DFT results

BEEF-vdW predicts that trigonal Br3 H2 I1 Sc2 (P3m1, no. 156) has an atomic volume of 22 Å^3/atom.
LDA predicts that trigonal Ir3 Ru3 W2 (P-3m1, no. 164) has an atomic volume of 14 Å^3/atom.